Computed values

- bare monoclinic-phase HfO2 (001) substrate, surface Hf atom (bonded to 6 O, and to O of the adsorbate; 1.2 Å below the adsorbate-free surface's top heavy atom) beside intact adsorbed CoCp(CO)2, adsorbed at an areal density of 0.95/nm²: r²SCAN+rVV10 (remark: the surface is metastable, as it has a lower form; a bond of the surface opens) distance from Hf to its nearest bonded O neighbour 1.93 Å, longest Hf-O bond distance 2.72 Å, substrate–adsorbate bond distance d(Hf–O) 2.23 Å